crystal, symmetry, functional, result
triclinic CdGa2SeS3, #1, DFT-HSE06, calculated band gap E_g 3.00 eV
monoclinic C15H12ClNO2, #5, r²SCAN+rVV10, electron band mass 4.10 mₑ
tetragonal VZnGa, #129, DFT-r2SCAN, formation enthalpy -0.11 eV/atom
tetragonal Pd2SBr2, #141, r²SCAN+rVV10 shifted to the HSE06 gap, ordinary refractive index at 589 nm 2.67; n_c(589 nm) 3.35
La6PtSn2, P-62m, DFT-r2SCAN, average Bader volume of La 28.4 Å^3; average Bader volume of Pt 35.7 Å^3; average Bader volume of Sn 42.2 Å^3
orthorhombic YMg2Zn10, #69, DFT-r2SCAN, bulk resistivity times mean free path along the axis where the product is largest 21.8 ×10⁻¹⁶ Ω m²
rhombohedral Rb3VTe3Se, #160, r²SCAN+rVV10 shifted to the HSE06 gap, zero-frequency electronic refractive index 2.42; electronic dielectric constant 5.84; RI at 589 nm 2.80; Δn (long-wavelength limit) 0.142; double refraction for 589 nm light 0.085; photon energy hν at the 1 per micron onset of direct absorption 1.52 eV
hexagonal Sr2AgAuAs2, #187, r²SCAN+rVV10, orbital-resolved DOS at E_F for Sr 4d (eV⁻¹ per Sr atom) 0.006; orbital-resolved DOS at E_F for Ag 4d (eV⁻¹ per Ag atom) 0.006; orbital-resolved DOS at E_F for Au 5d (eV⁻¹ per Au atom) 0.013; orbital-resolved DOS at E_F for As 4s (eV⁻¹ per As atom) 0.001; orbital-resolved DOS at E_F for As 4p (eV⁻¹ per As atom) 0.034
BaPd3In5, Cmcm, DFT-r2SCAN, hyperbolic bandwidth 0.00 eV; average imaginary part of the interband relative permittivity (800–2500 nm) 46
tetragonal KTl2InF6, #87, DFT-r2SCAN, conduction-band density-of-states effective mass 1.0 mₑ; effective density of states in the conduction band at room temperature 2.7e+19 cm⁻³; energy difference between the first and second conduction bands 0.76 eV; hole effective mass 2.7 mₑ; m_dh* 4.6 mₑ; valence-band effective DOS at room temperature 2.5e+20 cm⁻³
PdAu, P2/m, DFT-r2SCAN, total DOS at the Fermi energy calculated with SOC 0.64 per eV per atom
monoclinic Rb5SbO5, #5, DFT-r2SCAN, formation enthalpy -1.50 eV/atom
tetragonal SmNi9In2, #127, DFT-r2SCAN, ⟨q_Bader⟩(Sm) 1.57 e; ⟨q_Bader⟩(Ni) -0.26 e; ⟨q_Bader⟩(In) 0.40 e
rhombohedral Ga3O3N, #166, DFT-r2SCAN, ⟨q_Bader⟩(Ga) 1.89 e; ⟨q_Bader⟩(O) -1.35 e; ⟨q_Bader⟩(N) -1.62 e
Mg2Zr2GaAl, P-6m2, DFT-r2SCAN, Mg–Al nearest-neighbor distance 2.66 Å; Mg–Ga nearest-neighbor distance 2.66 Å; Zr–Al nearest-neighbor distance 3.08 Å
orthorhombic LuTeAt, #59, r²SCAN+rVV10, energy above the convex hull 2 meV per atom; theoretical density 7.56 g/cm^3; E_form (SOC) -1.340 eV/atom
tetragonal NaLiUF6, #102, r²SCAN+U, U atomic magnetic moment μ(U) 1.66 μB
monoclinic K2NaInCl4, #10, DFT-HSE06, calculated direct gap E_g^dir 4.07 eV; calculated SOC-corrected band gap 3.87 eV
tetragonal LaYMg, #107, DFT-r2SCAN, unscreened Drude plasma frequency ħω_p 2.72 eV; smallest principal Drude plasma energy ħω_p 2.19 eV; lowest bulk plasmon energy 10.58 eV; −ε′/ε″ (633 nm) 0.22; solar absorptance α_s (opaque) 38 %; daylight transmission at 10 nm thickness 23 %
CsRbGeO2S, C2/m, DFT-r2SCAN, atomic volume 24.8 A^3/atom
orthorhombic Ba2CaOsN4, #59, r²SCAN + SOC, valence-band spin splitting 0.00 meV; k-linear spin-splitting coefficient of the valence band 0.00 eV Å; conduction band spin-splitting energy 0.00 meV; CB spin-splitting coefficient α 0.00 eV Å
monoclinic Cr2Ni5Rh2, #12, DFT-r2SCAN, average Bader volume of Cr 9.7 Å^3; average Bader volume of Ni 11.2 Å^3; average Bader volume of Rh 15.2 Å^3
orthorhombic K2TlCuCl4, #63, r²SCAN+rVV10, electric field gradient V_zz at Cu -0.88 ×10²¹ V/m²; Cu quadrupolar asymmetry parameter η_Q 0.22; size of the Cu NMR quadrupolar coupling C_Q 4.70 MHz; frequency of the uppermost Cu NQR line 2.37 MHz
tetragonal AgTeSe2, #139, DFT-r2SCAN, hyperbolic bandwidth 0.00 eV; average imaginary part of the interband relative permittivity (800–2500 nm) 44